First-principles data

Compound & Symmetry & Case & Method & Remark & Result \\
\hline
Ag_Mo defect in a free-standing 2H-MoTe$_{2}$ monolayer & - & - & dielectric-dependent range-separated hybrid r²SCAN & - & most stable charge with Fermi level in mid gap 0.00 e; highest stable charge 1 e; lowest stable charge -1 e \\
Mo_W in freestanding 1L WS$_{2}$ (2H phase, biaxial strain ε = +2%) & - & - & r²SCAN+rVV10 & - & most stable charge with Fermi level in mid gap 0.00 e \\
ordered Ga$_{0.75}$Al$_{0.25}$P & P-43m & potassium on the aluminum site (K$_{Al}$), atomically ordered alloy, each species in equilibrium with its pure elemental phase & HSE06 & not checked against measurements & most stable charge with Fermi level in mid gap -1 e; formation energy with Fermi level at valence band top (charge +1) 4.86 eV; formation energy with Fermi level at valence band top (charge -1) 6.04 eV; formation energy with Fermi level at valence band top (charge -2) 7.28 eV \\
In on S's site in free-standing monolayer 1T-HfS2 & - & - & HSE06 & a further charge may be stable & most stable charge with Fermi level in mid gap 2 e; highest stable charge 2 e; lowest stable charge 0.00 e \\